Simulation summary

| Crystal | Space group | System | Method | Remark | Result |
|---|---|---|---|---|---|
| monoclinic LiCaHGeO₄ | P2₁ | - | rSCAN | - | theoretical energy gap 4.5 eV |
| CuAu-ordered GaP₀.₅As₀.₅ | - | - | r²SCAN | - | cell volume per atom 21 Å³ per atom |
| MoS₂ | - | freestanding sheet | non-SCC DFTB+LJ (tight binding) | - | electron effective mass m* 0.59 m₀ |
| orthorhombic ordered Sn₀.₇₅Si₀.₂₅O₂ | Immm | ε_biax = +2.25% in the (001) plane, all other strains zero | rSCAN | - | electron effective mass m* 0.21 m₀ |
| hexagonal YPbPI₂ | P6̄m2 | at 6 gigapascals | PET-OMAD-S+D3(BJ) (machine-learned potential) | without LO-TO splitting | top zone-centre optical mode 446 1/cm |
| monoclinic SnSi₂Ge₃ | Cm | - | GGA-PBEsol | - | cell volume per atom 24 Å³ per atom |
| tetragonal ordered Ca₀.₅Sr₀.₅HfO₃ | P4/mmm | - | GGA-PBEsol | - | cell volume per atom 14 Å³ per atom |
| alpha-WSi₂ | - | - | AM05 | - | lowest zone-centre optic mode frequency (negative when imaginary) 268.5 1/cm |